Relaxed structures from a DFT study of an adlayer of P(CH3)3 on Al/Cu-terminated η2-CuAl(001) (axes b < c < a)

They can include metastable forms and reference structures, such as a clean host or a free molecule. Learned potentials proposed many of the starting structures, and made any amorphous part.

A slab (Al60C15Cu55H45P5), relaxed in rev-vdW-DF2 with the first 80 atoms held:
180
Lattice="11.861 0 0 -5.7262 10.3872 0 0 0 30" pbc="T T F"
Al 3.222 1.439 6
Cu 5.719 1.651 6.026
Al -0.295 3.516 6
Cu 2.202 3.728 6.026
Al 8.048 5.594 6
Cu -1.315 5.806 6.026
Al 4.531 7.671 6
Cu 7.028 7.883 6.026
Al 1.013 9.749 6
Cu 3.511 9.961 6.026
Al 8.217 1.863 6.053
Al 4.699 3.94 6.053
Al 1.182 6.018 6.053
Al -2.335 8.095 6.053
Al 6.008 10.173 6.053
Cu 1.074 1.818 7.314
Cu 9.417 3.895 7.314
Cu 5.9 5.973 7.314
Cu 2.382 8.05 7.314
Cu -1.135 10.128 7.314
Cu 10.333 1.429 7.399
Cu 6.815 3.507 7.399
Cu 3.298 5.584 7.399
Cu -0.219 7.662 7.399
Cu -3.737 9.739 7.399
Al 5.745 1.694 8.638
Al 2.228 3.772 8.638
Al -1.29 5.849 8.638
Al 7.054 7.926 8.638
Al 3.536 10.004 8.638
Al 2.954 0.985 8.86
Al -0.563 3.063 8.86
Al 7.78 5.14 8.86
Al 4.263 7.217 8.86
Al 0.745 9.295 8.86
Al 0.163 0.276 9.083
Al 8.507 2.353 9.083
Al 4.989 4.431 9.083
Al 1.472 6.508 9.083
Al -2.046 8.586 9.083
Cu 7.436 0.541 10.321
Cu 3.919 2.618 10.321
Cu 0.401 4.696 10.321
Cu -3.116 6.773 10.321
Cu 5.227 8.851 10.321
Cu 4.834 0.152 10.406
Cu 1.317 2.229 10.406
Cu -2.201 4.307 10.406
Cu 6.143 6.384 10.406
Cu 2.625 8.462 10.406
Al 9.552 0.107 11.668
Cu 0.189 0.319 11.694
Al 2.686 0.531 11.72
Al 6.035 2.185 11.668
Cu 8.532 2.397 11.694
Al -0.832 2.608 11.72
Al 2.517 4.262 11.668
Cu 5.015 4.474 11.694
Al 7.512 4.686 11.72
Al -1 6.34 11.668
Cu 1.497 6.551 11.694
Al 3.995 6.763 11.72
Al -4.518 8.417 11.668
Cu -2.02 8.629 11.694
Al 0.477 8.841 11.72
Cu 7.404 0.486 12.982
Cu 3.886 2.564 12.982
Cu 0.369 4.641 12.982
Cu -3.148 6.718 12.982
Cu 5.195 8.796 12.982
Cu 4.802 0.097 13.067
Cu 1.284 2.175 13.067
Cu -2.233 4.252 13.067
Cu 6.111 6.33 13.067
Cu 2.593 8.407 13.067
Al 0.214 0.362 14.305
Al 8.557 2.44 14.305
Al 5.04 4.517 14.305
Al 1.523 6.595 14.305
Al -1.995 8.672 14.305
Al 5.79 1.784 14.535
Al 2.286 3.848 14.496
Al -1.266 5.92 14.53
Al 7.109 7.989 14.533
Al 3.576 10.058 14.521
Al -0.528 3.104 14.733
Al 4.291 7.259 14.727
Al 2.983 1.042 14.77
Al 0.772 9.347 14.752
Al 7.824 5.232 14.907
Cu 10.265 1.267 16.044
Cu 0.673 5.128 16.13
Cu 3.239 5.431 16.052
Cu -0.335 7.545 16.07
Cu -3.79 9.575 16.095
Cu 7.684 0.983 16.158
Cu 4.173 3.052 16.184
Cu 6.676 3.424 16.16
Cu -2.888 7.168 16.241
Cu 5.506 9.263 16.177
Al 8.961 3.12 16.927
Al 1.9 7.257 17.016
Al 0.572 0.952 17.15
Al 5.468 1.235 17.246
Cu -0.469 3.211 17.222
Al 1.979 3.339 17.22
Cu 4.332 7.363 17.215
Al 6.752 7.354 17.207
Cu 3.026 1.123 17.281
Al -1.482 5.472 17.268
Cu 0.843 9.448 17.264
Al 3.318 9.624 17.293
Al -1.665 9.212 17.361
Al 5.242 5.02 17.53
Cu 7.867 5.179 17.807
H 2.004 6.068 19.381
H 7.922 1.92 19.483
H 6.376 2.737 19.736
H -1.495 2.99 19.66
H 1.884 4.349 19.841
P -1.914 8.856 19.764
P 8.288 4.268 19.95
P 4.21 5.136 19.895
H -3.877 7.469 19.944
H -4.295 9.201 19.993
C 7.405 2.659 20.116
C 2.386 5.302 20.07
H -1.021 6.624 20.059
H 4.233 7.536 20.096
H 0.215 7.871 20.327
H 3.551 0.787 20.369
C -1.891 3.672 20.43
C -3.59 8.443 20.369
H 5.25 0.277 20.5
H -1.184 4.507 20.53
H 5.816 6.88 20.523
C -0.829 7.597 20.536
C 4.737 6.729 20.648
H 1.835 10.18 20.607
H 3.55 9.761 20.659
C -1.513 10.367 20.716
H 1.287 1.316 20.878
H 4.119 2.935 20.913
H 2.147 5.582 21.11
H 7.415 2.307 21.16
C 2.606 9.697 21.224
C 4.466 3.918 21.263
H -0.406 1.372 21.395
H 9.891 3.143 21.393
H 2.342 8.635 21.353
H 5.519 3.834 21.547
H -3.632 8.407 21.47
C 7.923 5.093 21.578
H 6.933 5.558 21.604
H -0.989 7.524 21.624
H -3.187 5.88 21.739
H 4.464 6.773 21.715
C 0.625 1.25 21.756
H -1.645 10.2 21.797
H 3.872 4.218 22.139
H 0.729 0.251 22.213
H 8.005 4.359 22.395
P 8.517 0.175 22.845
P 1.023 2.6 22.959
H 6.089 0.317 23.138
H 3.369 1.865 23.055
H 4.855 9.302 23.223
H 0.935 9.048 23.509
C 1.164 10.121 23.615
H 3.432 8.312 23.671
C 3.868 9.324 23.707
C 2.524 1.857 23.757
H -1.228 2.377 23.907
H 2.34 0.819 24.082
C -0.209 2.198 24.281
H -0.136 1.147 24.604
H 2.809 2.457 24.634
H 1.179 10.381 24.683
H 4.01 9.616 24.757
H -0.04 2.85 25.151

A slab (Al60C15Cu55H45P5), relaxed in rev-vdW-DF2 with the first 80 atoms held:
180
Lattice="11.861 0 0 -5.7262 10.3872 0 0 0 30" pbc="T T F"
Al 3.222 1.439 6
Cu 5.719 1.651 6.026
Al -0.295 3.516 6
Cu 2.202 3.728 6.026
Al 8.048 5.594 6
Cu -1.315 5.806 6.026
Al 4.531 7.671 6
Cu 7.028 7.883 6.026
Al 1.013 9.749 6
Cu 3.511 9.961 6.026
Al 8.217 1.863 6.053
Al 4.699 3.94 6.053
Al 1.182 6.018 6.053
Al -2.335 8.095 6.053
Al 6.008 10.173 6.053
Cu 1.074 1.818 7.314
Cu 9.417 3.895 7.314
Cu 5.9 5.973 7.314
Cu 2.382 8.05 7.314
Cu -1.135 10.128 7.314
Cu 10.333 1.429 7.399
Cu 6.815 3.507 7.399
Cu 3.298 5.584 7.399
Cu -0.219 7.662 7.399
Cu -3.737 9.739 7.399
Al 5.745 1.694 8.638
Al 2.228 3.772 8.638
Al -1.29 5.849 8.638
Al 7.054 7.926 8.638
Al 3.536 10.004 8.638
Al 2.954 0.985 8.86
Al -0.563 3.063 8.86
Al 7.78 5.14 8.86
Al 4.263 7.217 8.86
Al 0.745 9.295 8.86
Al 0.163 0.276 9.083
Al 8.507 2.353 9.083
Al 4.989 4.431 9.083
Al 1.472 6.508 9.083
Al -2.046 8.586 9.083
Cu 7.436 0.541 10.321
Cu 3.919 2.618 10.321
Cu 0.401 4.696 10.321
Cu -3.116 6.773 10.321
Cu 5.227 8.851 10.321
Cu 4.834 0.152 10.406
Cu 1.317 2.229 10.406
Cu -2.201 4.307 10.406
Cu 6.143 6.384 10.406
Cu 2.625 8.462 10.406
Al 9.552 0.107 11.668
Cu 0.189 0.319 11.694
Al 2.686 0.531 11.72
Al 6.035 2.185 11.668
Cu 8.532 2.397 11.694
Al -0.832 2.608 11.72
Al 2.517 4.262 11.668
Cu 5.015 4.474 11.694
Al 7.512 4.686 11.72
Al -1 6.34 11.668
Cu 1.497 6.551 11.694
Al 3.995 6.763 11.72
Al -4.518 8.417 11.668
Cu -2.02 8.629 11.694
Al 0.477 8.841 11.72
Cu 7.404 0.486 12.982
Cu 3.886 2.564 12.982
Cu 0.369 4.641 12.982
Cu -3.148 6.718 12.982
Cu 5.195 8.796 12.982
Cu 4.802 0.097 13.067
Cu 1.284 2.175 13.067
Cu -2.233 4.252 13.067
Cu 6.111 6.33 13.067
Cu 2.593 8.407 13.067
Al 0.214 0.362 14.305
Al 8.557 2.44 14.305
Al 5.04 4.517 14.305
Al 1.523 6.595 14.305
Al -1.995 8.672 14.305
Al 5.806 1.766 14.507
Al 2.281 3.84 14.512
Al -1.25 5.942 14.529
Al 7.089 7.992 14.541
Al 3.545 10.035 14.577
Al 2.986 1.038 14.743
Al -0.544 3.117 14.733
Al 4.31 7.249 14.74
Al 0.744 9.355 14.758
Al 7.858 5.231 14.904
Cu 10.255 1.281 16.049
Cu 6.747 3.371 16.065
Cu 0.663 5.13 16.117
Cu 3.176 5.476 16.065
Cu -0.284 7.521 16.129
Cu -3.781 9.585 16.065
Cu 7.729 0.95 16.22
Cu 4.203 3.064 16.156
Cu -2.879 7.194 16.239
Cu 5.455 9.311 16.191
Al 0.637 1.033 16.981
Al 5.427 5.223 16.969
Al 8.946 3.077 17.057
Cu 3.064 1.158 17.241
Al 5.502 1.209 17.199
Cu -0.472 3.232 17.216
Al 2.013 3.382 17.242
Cu 4.319 7.395 17.248
Al -1.508 5.457 17.253
Al 6.801 7.592 17.32
Al -1.643 9.243 17.306
Cu 0.887 9.401 17.274
Al 1.828 7.097 17.458
Al 3.331 9.654 17.552
Cu 7.84 5.271 17.668
H 6.736 2.444 19.53
H 0.162 0.843 19.572
H -1.045 2.124 19.612
H 5.367 3.547 19.576
H 3.401 4.306 19.633
P -1.94 9.111 19.716
H 4.154 5.908 19.759
P 1.743 6.04 19.805
P 7.485 4.723 19.898
H -4.331 9.25 19.878
P 4.083 10.304 19.915
H 0.934 3.761 20.016
H -2.699 6.874 19.968
H -0.943 6.95 20.04
C 11.119 1.184 20.096
C 6.32 3.312 20.067
H -0.407 4.895 20.144
H 5.599 8.452 20.114
H 2.173 0.434 20.187
C 3.361 5.268 20.17
H 0.303 9.819 20.263
H 9.458 3.37 20.404
C -1.858 7.429 20.408
C -3.502 9.745 20.405
H 4.858 0.748 20.467
C 0.629 4.722 20.455
H 5.849 6.364 20.669
C -0.693 10.066 20.656
H 8.06 1.385 20.778
H 2.052 8.226 20.819
C 4.873 8.907 20.803
C 8.867 4.108 20.959
H 6.143 3.057 21.126
C 6.743 5.91 21.105
H 4.131 8.141 21.056
C 8.603 0.52 21.173
H -0.505 1.334 21.162
H -2.336 4.944 21.227
C 1.621 7.282 21.168
H 3.503 5.099 21.25
H 7.456 6.713 21.333
H 0.571 7.464 21.424
H 2.144 10.13 21.418
H -1.901 7.402 21.51
H -3.588 9.574 21.491
H 2.208 2.44 21.632
H 0.699 4.682 21.555
H 5.378 9.253 21.719
H -0.752 9.859 21.738
H 8.477 3.652 21.884
H 6.473 5.394 22.041
H 9.135 0.811 22.092
H 2.152 6.939 22.07
H 3.43 1.615 22.621
C 2.539 2.259 22.665
H -0.472 3.043 22.907
H 2.818 3.222 23.125
P 1.208 1.399 23.623
C 0.028 2.808 23.858
H 0.534 3.715 24.227
H -0.747 2.515 24.582
H 2.861 0.72 25.297
C 2.008 1.413 25.294
H 2.365 2.418 25.572
H 1.291 1.068 26.052

A slab (Al60C15Cu55H45P5), relaxed in rev-vdW-DF2 with the first 80 atoms held:
180
Lattice="11.861 0 0 -5.7262 10.3872 0 0 0 30" pbc="T T F"
Al 3.222 1.439 6
Cu 5.719 1.651 6.026
Al -0.295 3.516 6
Cu 2.202 3.728 6.026
Al 8.048 5.594 6
Cu -1.315 5.806 6.026
Al 4.531 7.671 6
Cu 7.028 7.883 6.026
Al 1.013 9.749 6
Cu 3.511 9.961 6.026
Al 8.217 1.863 6.053
Al 4.699 3.94 6.053
Al 1.182 6.018 6.053
Al -2.335 8.095 6.053
Al 6.008 10.173 6.053
Cu 1.074 1.818 7.314
Cu 9.417 3.895 7.314
Cu 5.9 5.973 7.314
Cu 2.382 8.05 7.314
Cu -1.135 10.128 7.314
Cu 10.333 1.429 7.399
Cu 6.815 3.507 7.399
Cu 3.298 5.584 7.399
Cu -0.219 7.662 7.399
Cu -3.737 9.739 7.399
Al 5.745 1.694 8.638
Al 2.228 3.772 8.638
Al -1.29 5.849 8.638
Al 7.054 7.926 8.638
Al 3.536 10.004 8.638
Al 2.954 0.985 8.86
Al -0.563 3.063 8.86
Al 7.78 5.14 8.86
Al 4.263 7.217 8.86
Al 0.745 9.295 8.86
Al 0.163 0.276 9.083
Al 8.507 2.353 9.083
Al 4.989 4.431 9.083
Al 1.472 6.508 9.083
Al -2.046 8.586 9.083
Cu 7.436 0.541 10.321
Cu 3.919 2.618 10.321
Cu 0.401 4.696 10.321
Cu -3.116 6.773 10.321
Cu 5.227 8.851 10.321
Cu 4.834 0.152 10.406
Cu 1.317 2.229 10.406
Cu -2.201 4.307 10.406
Cu 6.143 6.384 10.406
Cu 2.625 8.462 10.406
Al 9.552 0.107 11.668
Cu 0.189 0.319 11.694
Al 2.686 0.531 11.72
Al 6.035 2.185 11.668
Cu 8.532 2.397 11.694
Al -0.832 2.608 11.72
Al 2.517 4.262 11.668
Cu 5.015 4.474 11.694
Al 7.512 4.686 11.72
Al -1 6.34 11.668
Cu 1.497 6.551 11.694
Al 3.995 6.763 11.72
Al -4.518 8.417 11.668
Cu -2.02 8.629 11.694
Al 0.477 8.841 11.72
Cu 7.404 0.486 12.982
Cu 3.886 2.564 12.982
Cu 0.369 4.641 12.982
Cu -3.148 6.718 12.982
Cu 5.195 8.796 12.982
Cu 4.802 0.097 13.067
Cu 1.284 2.175 13.067
Cu -2.233 4.252 13.067
Cu 6.111 6.33 13.067
Cu 2.593 8.407 13.067
Al 0.214 0.362 14.305
Al 8.557 2.44 14.305
Al 5.04 4.517 14.305
Al 1.523 6.595 14.305
Al -1.995 8.672 14.305
Al 5.8 1.758 14.536
Al 2.284 3.83 14.522
Al -1.249 5.933 14.519
Al 7.098 8.02 14.493
Al 3.541 10.04 14.579
Al -0.544 3.116 14.74
Al 4.326 7.247 14.745
Al 2.99 1.04 14.764
Al 0.744 9.361 14.757
Al 7.837 5.233 14.882
Cu 10.25 1.286 16.07
Cu 6.744 3.378 16.081
Cu 0.664 5.119 16.101
Cu 3.181 5.47 16.064
Cu -0.261 7.513 16.09
Cu -3.802 9.592 16.069
Cu 7.729 0.96 16.221
Cu 4.202 3.048 16.181
Cu -2.868 7.203 16.209
Cu 5.443 9.318 16.166
Al 0.633 1.042 17.011
Al 8.961 3.118 17.04
Al 5.393 5.186 17.028
Al -1.589 9.293 17.114
Cu -0.462 3.24 17.234
Al 6.777 7.576 17.203
Cu 3.077 1.134 17.279
Al 5.552 1.288 17.324
Al 2.026 3.396 17.276
Al -1.489 5.488 17.262
Cu 4.331 7.384 17.253
Cu 0.882 9.425 17.272
Al 1.845 7.112 17.402
Al 3.343 9.629 17.548
Cu 7.851 5.31 17.572
H -0.54 1.834 19.588
H 8.391 2.221 19.614
P 1.423 6.388 19.749
H -0.37 4.731 19.826
P 7.521 5.338 19.832
P 9.589 0.137 19.869
H 0.163 0.225 19.906
H 5.268 4.472 19.929
H 3.196 2.282 20.146
H 1.212 3.993 20.123
H 6.02 7.234 20.065
H -2.663 9.752 20.106
C 11.218 0.92 20.194
H 6.431 3.168 20.194
H -0.573 7.629 20.214
C 0.586 4.868 20.349
H 3.743 6.927 20.262
H 7.382 0.985 20.407
C 8.393 1.422 20.372
C 6.204 4.212 20.446
H -4.154 7.705 20.379
H 0.83 8.682 20.379
H 3.373 5.205 20.465
C 6.952 6.928 20.566
C 0.45 7.678 20.62
H 9.432 4.057 20.686
C 3.006 6.222 20.664
H -2.222 5.807 20.919
C 8.917 4.98 20.981
C 3.282 2.194 21.243
C -2.556 9.786 21.203
H -0.546 1.162 21.265
H 4.581 8.67 21.295
C 3.778 9.416 21.338
H 8.647 1.843 21.359
H 0.421 4.958 21.436
H 2.811 8.903 21.385
H 6.061 4.309 21.535
H -2.168 8.816 21.549
H 3.743 3.116 21.629
P 4.355 0.746 21.651
H 2.272 2.085 21.676
H 2.881 6.359 21.75
H 6.785 6.829 21.652
H 0.425 7.512 21.709
H -3.549 9.956 21.654
H 8.564 4.893 22.021
H 3.904 10.024 22.248
H -0.326 3.002 22.661
H 2.256 4.24 23.282
C 4.119 0.726 23.493
H -1.714 3.247 23.743
C -0.615 3.217 23.7
H 3.052 0.764 23.771
H 4.634 1.589 23.941
H -1.163 10.198 23.913
P 0.072 4.864 24.199
H -0.251 2.404 24.349
C 1.866 4.414 24.295
H 2.431 5.248 24.737
H 2.035 3.507 24.899
C -0.342 4.819 26.003
H -1.43 4.914 26.133
H -0.005 3.886 26.482
H 0.132 5.672 26.511

A slab (Al60C15Cu55H45P5), relaxed in rev-vdW-DF2 with the first 80 atoms held:
180
Lattice="11.861 0 0 -5.7262 10.3872 0 0 0 30" pbc="T T F"
Al 3.222 1.439 6
Cu 5.719 1.651 6.026
Al -0.295 3.516 6
Cu 2.202 3.728 6.026
Al 8.048 5.594 6
Cu -1.315 5.806 6.026
Al 4.531 7.671 6
Cu 7.028 7.883 6.026
Al 1.013 9.749 6
Cu 3.511 9.961 6.026
Al 8.217 1.863 6.053
Al 4.699 3.94 6.053
Al 1.182 6.018 6.053
Al -2.335 8.095 6.053
Al 6.008 10.173 6.053
Cu 1.074 1.818 7.314
Cu 9.417 3.895 7.314
Cu 5.9 5.973 7.314
Cu 2.382 8.05 7.314
Cu -1.135 10.128 7.314
Cu 10.333 1.429 7.399
Cu 6.815 3.507 7.399
Cu 3.298 5.584 7.399
Cu -0.219 7.662 7.399
Cu -3.737 9.739 7.399
Al 5.745 1.694 8.638
Al 2.228 3.772 8.638
Al -1.29 5.849 8.638
Al 7.054 7.926 8.638
Al 3.536 10.004 8.638
Al 2.954 0.985 8.86
Al -0.563 3.063 8.86
Al 7.78 5.14 8.86
Al 4.263 7.217 8.86
Al 0.745 9.295 8.86
Al 0.163 0.276 9.083
Al 8.507 2.353 9.083
Al 4.989 4.431 9.083
Al 1.472 6.508 9.083
Al -2.046 8.586 9.083
Cu 7.436 0.541 10.321
Cu 3.919 2.618 10.321
Cu 0.401 4.696 10.321
Cu -3.116 6.773 10.321
Cu 5.227 8.851 10.321
Cu 4.834 0.152 10.406
Cu 1.317 2.229 10.406
Cu -2.201 4.307 10.406
Cu 6.143 6.384 10.406
Cu 2.625 8.462 10.406
Al 9.552 0.107 11.668
Cu 0.189 0.319 11.694
Al 2.686 0.531 11.72
Al 6.035 2.185 11.668
Cu 8.532 2.397 11.694
Al -0.832 2.608 11.72
Al 2.517 4.262 11.668
Cu 5.015 4.474 11.694
Al 7.512 4.686 11.72
Al -1 6.34 11.668
Cu 1.497 6.551 11.694
Al 3.995 6.763 11.72
Al -4.518 8.417 11.668
Cu -2.02 8.629 11.694
Al 0.477 8.841 11.72
Cu 7.404 0.486 12.982
Cu 3.886 2.564 12.982
Cu 0.369 4.641 12.982
Cu -3.148 6.718 12.982
Cu 5.195 8.796 12.982
Cu 4.802 0.097 13.067
Cu 1.284 2.175 13.067
Cu -2.233 4.252 13.067
Cu 6.111 6.33 13.067
Cu 2.593 8.407 13.067
Al 0.214 0.362 14.305
Al 8.557 2.44 14.305
Al 5.04 4.517 14.305
Al 1.523 6.595 14.305
Al -1.995 8.672 14.305
Al 5.79 1.777 14.518
Al 2.259 3.825 14.541
Al -1.229 5.933 14.503
Al 7.098 7.998 14.52
Al 3.569 10.078 14.532
Al 3.013 1.021 14.751
Al -0.566 3.135 14.75
Al 4.302 7.285 14.77
Al 7.842 5.231 14.87
Al 0.808 9.391 14.881
Cu 3.217 5.452 16.047
Cu 10.276 1.286 16.061
Cu 6.752 3.379 16.062
Cu -0.293 7.538 16.058
Cu 5.486 9.307 16.146
Cu -3.842 9.62 16.062
Cu 7.686 0.968 16.244
Cu 4.16 3.088 16.18
Cu 0.699 5.126 16.179
Cu -2.859 7.202 16.214
Al 5.439 5.21 17.012
Al -1.616 9.369 16.987
Al 8.966 3.071 17.06
Al 1.922 7.255 17.053
Al 0.611 1.033 17.168
Al -1.469 5.456 17.242
Cu 3.05 1.163 17.264
Al 5.496 1.36 17.277
Cu -0.455 3.226 17.258
Cu 4.367 7.403 17.292
Al 6.834 7.6 17.294
Al 3.346 9.649 17.33
Al 2.045 3.451 17.459
Cu 7.889 5.295 17.538
Cu 0.822 9.449 17.569
H -1.129 7.21 19.467
H 5.867 3.37 19.639
P 2.348 4.013 19.843
P 7.741 4.954 19.777
H 3.505 6.166 19.752
H -2.021 8.71 19.81
P 0.385 9.09 19.776
H 7.413 2.579 19.905
H 5.67 9.347 19.891
H 0.333 5.351 20.021
C -1.137 8.114 20.097
C 6.8 3.438 20.218
H 4.586 4.837 20.179
H 9.014 0.639 20.294
H -2.047 3.804 20.297
H 6.058 6.647 20.33
H 5.029 0.759 20.409
C 3.59 5.255 20.362
H 1.649 7.121 20.378
H 2.172 1.721 20.618
H 3.855 2.305 20.635
H 0.121 3.696 20.637
C 0.797 4.563 20.631
H 2.617 8.584 20.626
C 9.257 4.63 20.764
H -1.964 5.521 20.76
C 6.976 6.275 20.805
C 1.618 8.147 20.761
C 5.795 0.132 20.885
C 2.818 2.573 20.871
H 7.686 7.115 20.862
H -4.758 9.576 20.929
C 6.007 9.673 20.889
H 6.71 0.723 21.009
P 11.258 1.048 21.15
H -1.225 7.846 21.161
C 9.429 0.849 21.295
H 6.591 3.37 21.299
H 3.488 5.493 21.433
H 8.982 1.783 21.665
H 0.967 4.917 21.662
H 5.563 9.011 21.653
H 9.002 4.369 21.806
H 6.755 5.917 21.825
H 1.354 8.126 21.832
H 2.733 2.809 21.945
H -0.295 10.185 21.87
H 9.158 0.028 21.98
C -0.192 1.211 22.954
H 0.898 1.138 23.086
H -0.515 2.197 23.322
H -1.968 6.53 23.361
H 11.182 0.429 23.561
H -0.673 7.716 23.632
P -2.875 8.802 23.566
H 7.098 7.282 23.901
C -1.689 7.425 23.938
H 4.411 0.04 24.529
C -4.36 8.143 24.453
H 6.72 8.916 24.485
C -2.295 10.028 24.828
H 2.726 0.484 24.872
H -1.677 7.17 25.01
H -4.123 7.831 25.483
H -2.209 9.584 25.833

A slab (Al60C15Cu55H45P5), relaxed in rev-vdW-DF2 with the first 80 atoms held:
180
Lattice="11.861 0 0 -5.7262 10.3872 0 0 0 30" pbc="T T F"
Al 3.222 1.439 6
Cu 5.719 1.651 6.026
Al -0.295 3.516 6
Cu 2.202 3.728 6.026
Al 8.048 5.594 6
Cu -1.315 5.806 6.026
Al 4.531 7.671 6
Cu 7.028 7.883 6.026
Al 1.013 9.749 6
Cu 3.511 9.961 6.026
Al 8.217 1.863 6.053
Al 4.699 3.94 6.053
Al 1.182 6.018 6.053
Al -2.335 8.095 6.053
Al 6.008 10.173 6.053
Cu 1.074 1.818 7.314
Cu 9.417 3.895 7.314
Cu 5.9 5.973 7.314
Cu 2.382 8.05 7.314
Cu -1.135 10.128 7.314
Cu 10.333 1.429 7.399
Cu 6.815 3.507 7.399
Cu 3.298 5.584 7.399
Cu -0.219 7.662 7.399
Cu -3.737 9.739 7.399
Al 5.745 1.694 8.638
Al 2.228 3.772 8.638
Al -1.29 5.849 8.638
Al 7.054 7.926 8.638
Al 3.536 10.004 8.638
Al 2.954 0.985 8.86
Al -0.563 3.063 8.86
Al 7.78 5.14 8.86
Al 4.263 7.217 8.86
Al 0.745 9.295 8.86
Al 0.163 0.276 9.083
Al 8.507 2.353 9.083
Al 4.989 4.431 9.083
Al 1.472 6.508 9.083
Al -2.046 8.586 9.083
Cu 7.436 0.541 10.321
Cu 3.919 2.618 10.321
Cu 0.401 4.696 10.321
Cu -3.116 6.773 10.321
Cu 5.227 8.851 10.321
Cu 4.834 0.152 10.406
Cu 1.317 2.229 10.406
Cu -2.201 4.307 10.406
Cu 6.143 6.384 10.406
Cu 2.625 8.462 10.406
Al 9.552 0.107 11.668
Cu 0.189 0.319 11.694
Al 2.686 0.531 11.72
Al 6.035 2.185 11.668
Cu 8.532 2.397 11.694
Al -0.832 2.608 11.72
Al 2.517 4.262 11.668
Cu 5.015 4.474 11.694
Al 7.512 4.686 11.72
Al -1 6.34 11.668
Cu 1.497 6.551 11.694
Al 3.995 6.763 11.72
Al -4.518 8.417 11.668
Cu -2.02 8.629 11.694
Al 0.477 8.841 11.72
Cu 7.404 0.486 12.982
Cu 3.886 2.564 12.982
Cu 0.369 4.641 12.982
Cu -3.148 6.718 12.982
Cu 5.195 8.796 12.982
Cu 4.802 0.097 13.067
Cu 1.284 2.175 13.067
Cu -2.233 4.252 13.067
Cu 6.111 6.33 13.067
Cu 2.593 8.407 13.067
Al 0.214 0.362 14.305
Al 8.557 2.44 14.305
Al 5.04 4.517 14.305
Al 1.523 6.595 14.305
Al -1.995 8.672 14.305
Al 5.787 1.761 14.543
Al 2.279 3.826 14.529
Al -1.236 5.929 14.499
Al 7.101 8.022 14.492
Al 3.563 10.069 14.532
Al 0.741 9.348 14.728
Al 2.983 1.038 14.766
Al -0.534 3.123 14.776
Al 4.329 7.246 14.752
Al 7.83 5.23 14.87
Cu 10.253 1.279 16.072
Cu 6.738 3.386 16.084
Cu 3.214 5.445 16.051
Cu -0.304 7.519 16.066
Cu -3.821 9.601 16.076
Cu 7.702 0.973 16.181
Cu 4.183 3.049 16.2
Cu 0.688 5.123 16.156
Cu -2.87 7.203 16.188
Cu 5.454 9.3 16.155
Al 0.581 0.988 17.14
Al 8.954 3.093 17.052
Al 5.398 5.147 17.115
Al 1.91 7.244 17.12
Al -1.632 9.289 17.147
Al -1.476 5.464 17.222
Al 6.781 7.554 17.207
Cu 0.821 9.449 17.215
Cu 3.042 1.135 17.282
Al 5.528 1.299 17.327
Cu -0.464 3.22 17.299
Al 2.004 3.384 17.322
Cu 4.352 7.357 17.265
Al 3.322 9.632 17.396
Cu 7.883 5.304 17.535
H 7.766 1.664 19.819
P 8.022 5.495 19.799
P 3.314 10.024 19.79
H 9.514 1.996 19.957
H 6.853 7.602 20.134
H -3.239 7.83 20.123
H 1.007 9.406 20.221
C 8.698 1.35 20.314
H -1.923 4.055 20.317
H -1.484 5.771 20.304
H 5.683 10.084 20.347
H 2.939 1.499 20.412
H 2.096 8.008 20.356
H 6.797 3.497 20.483
H 5.774 4.949 20.515
C 7.807 7.183 20.483
H 4.647 1.917 20.586
C -2.257 5.054 20.625
H 4.968 8.463 20.558
C 1.984 9.073 20.603
H 3.301 4.36 20.714
H 1.753 5.221 20.746
C 4.807 9.537 20.729
C 6.771 4.557 20.767
H 3.286 6.136 20.912
C 3.774 1.522 21.131
C 2.766 5.201 21.18
H 8.597 1.435 21.407
H -0.553 2.563 21.434
H 7.821 7.164 21.585
H -2.348 5.104 21.723
H 2.024 9.208 21.695
P -1.585 10.2 21.728
H 4.688 9.729 21.807
H 6.939 4.657 21.851
H 3.524 2.197 21.967
H -3.97 9.835 22.148
H 0.998 2.511 22.298
C -0.083 2.338 22.402
H 6.273 0.654 22.601
H -0.253 1.278 22.65
C -3.083 9.938 22.79
P 2.651 4.949 23.01
H 4.753 6.284 23.034
C 5.358 0.251 23.061
H 8.794 3.006 23.101
H 0.819 6.566 23.075
H 2.402 7.414 23.146
H 5.056 4.528 23.229
H -2.97 9.008 23.367
H 2.482 0.39 23.487
C 4.388 5.355 23.507
C 1.834 6.537 23.496
H -0.092 9.739 23.632
P -0.73 3.459 23.724
H 4.949 1.006 23.753
C 9.438 2.73 23.949
H 9.464 1.63 24.034
H 4.433 5.472 24.6
H 1.745 6.58 24.591
H 8.982 3.142 24.861
H 1.183 2.891 25.119
H -0.047 1.588 25.206
C 0.106 2.679 25.179
H -0.282 3.117 26.11
